{"formula": "Fe2Al", "sg": "No. 164", "xc": "r²SCAN", "elastic constant (C11) [GPa]": 300, "elastic constant (C12) [GPa]": 98.4, "elastic constant (C13) [GPa]": 56.6, "elastic constant (C33) [GPa]": 372, "elastic constant (C44) [GPa]": 76.9, "elastic constant (C14) [GPa]": -52.6}
{"formula": "CaNiSn3", "sg": "No. 65", "xc": "r²SCAN", "bulk modulus [GPa]": 66}
{"formula": "C24H26N6O4", "sg": "P-1", "xc": "r2SCAN+rVV10", "formation energy [eV/atom]": -0.18}
{"formula": "La2PdPtSn4", "sg": "Pm", "xc": "r²SCAN", "elastic constant (C11) [GPa]": 105, "elastic constant (C12) [GPa]": 51.1, "elastic constant (C13) [GPa]": 71.1, "elastic constant (C22) [GPa]": 126, "elastic constant (C23) [GPa]": 79.1, "elastic constant (C33) [GPa]": 134}
{"formula": "As2SO6", "sg": "No. 18", "xc": "r2SCAN+rVV10", "hole mass (along c) [m_e]": 1.2, "hole mass (along a) [m_e]": 2.0, "hole mass (along b) [m_e]": 3.0}
{"formula": "Bi3SbO7", "sg": "C2221", "case": "121Sb Mössbauer spectrum", "xc": "r²SCAN", "isomer shift against InSb (Sb) [mm/s]": 8.02, "quadrupole coupling (Sb) [mm/s]": -2.79, "field gradient Vzz (Sb) [×10²¹ V/m²]": 6.36, "field gradient's asymmetry (Sb)": 0.02}
{"formula": "C12H10Cl2HgN2O4", "sg": "P-1", "xc": "r2SCAN+rVV10", "electron density of states mass [m_e]": 5.0, "effective density of conduction states at 300 K [per cm³]": 2.8e+20, "distance to the next conduction band [eV]": 0.10, "hole mass [m_e]": 2.1, "hole density of states mass [m_e]": 5.7, "effective density of valence states at 300 K [per cm³]": 3.4e+20}
{"formula": "Sc4TeSe3", "sg": "Pmmm", "xc": "r²SCAN", "states at the Fermi level [per eV per atom]": 0.61}
{"formula": "CaAgVO4", "sg": "No. 62", "xc": "r2SCAN shifted to the HSE06 gap", "refractive index at 589 nm (along a)": 2.19, "refractive index at 589 nm (along b)": 2.03, "refractive index at 589 nm (along c)": 2.08}
{"formula": "Mg2PdAl6", "sg": "P-3m1", "xc": "r²SCAN", "formation energy [eV/atom]": -0.18}
{"formula": "zirconium nickel stannide half-Heusler", "xc": "r²SCAN", "electrons per atom (filled shells, Zr 4d)": 3.1, "band centre from the valence band top (filled shells, Zr 4d) [eV]": -1.87, "electrons per atom (filled shells, Ni 3d)": 8.8, "band centre from the valence band top (filled shells, Ni 3d) [eV]": -1.92, "electrons per atom (filled shells, Sn 5s)": 1.4, "band centre from the valence band top (filled shells, Sn 5s) [eV]": -7.61}
{"formula": "BaCa2Au", "sg": "No. 71", "xc": "r²SCAN", "mean Bader charge (Ba) [e]": 0.95, "mean Bader charge (Ca) [e]": 0.66, "mean Bader charge (Au) [e]": -2.27}